First-principles data

- ordered In0.5Al0.5As0.5Sb0.25P0.25 (Pm), +1% biaxial strain in the (100) plane: HSE06 theoretical smallest direct gap 1.016 eV